Simulation summary

r²SCAN gives a Ba atom occupying an Al lattice site (Ba_{Al}) in Al7BN8 [Cm] (alloy with ordered site occupancy, 4b crystallographic site with 4 adjacent nitrogen atoms, 1.90 Å away on average) a d_NN(Ba–N) at q = +3 of 2.42 Å, a Ba off-site displacement, q = +3 of 0.85 Å, a d_NN(Ba–N) at q = +2 of 2.40 Å, a Ba off-site displacement, q = +2 of 0.82 Å, a d_NN(Ba–N) at q = 0 of 2.32 Å and a Ba off-site displacement, q = 0 of 0.27 Å. HSE06 gives a Ba atom occupying an Al lattice site (Ba_{Al}) in ordered Sc0.125Al0.875N [Cm] (chemically ordered alloy, 2a site, 4 N neighbors, mean bond length 1.91 Å) a d_NN(Ba–N) at q = 0 of 2.41 Å, a Ba off-site displacement, q = 0 of 0.16 Å, a d_NN(Ba–N) at q = -1 of 2.43 Å and a Ba off-site displacement, q = -1 of 0.11 Å.